{"formula": "clean m-HfO₂(1̄11)", "case": "F atom (bonded to Hf of the surface) of reacted TaF5 (split into F4Ta (on Hf and O) and F (on Hf)), adsorbed at an areal density of 0.76/nm²", "xc": "r2SCAN ΔSCF on r2SCAN+rVV10 geometries", "remark": "its lab check passed, but had no case like this; other products may be lower", "core-level F 1s binding energy (from the vacuum level of the adsorbate-free surface, calibrated to one measured line) [eV]": 689.19}